DFT results

[DD-r²SCAN] monoclinic HfO2 (space group P21/c, monoclinic), phosphorus replacing oxygen, 3-fold Hf-coordinated O site, mean distance 2.08 Å, total magnetic moment 0 μB for q = +3 and 1 μB for q = +2, metastable configuration for q = +3 (remark: it has rearranged away from the named sites; one charge is never the lowest (negative U)): mass-weighted displacement ΔQ between the charge states (+3/+2) = 5.43 amu^½ Å, largest displacement of an atom between the charge states (+3/+2) = 0.63 Å
[DD-r²SCAN] α-quartz SiO2 (space group P3221, trigonal), osmium replacing silicon, net spin moment: 3 μB for charge -1, 2 μB for charge -2, metastable defect configuration for charge -1: mass-weighted displacement ΔQ between the charge states (-1/-2) = 17.93 amu^½ Å, largest displacement of an atom between the charge states (-1/-2) = 1.37 Å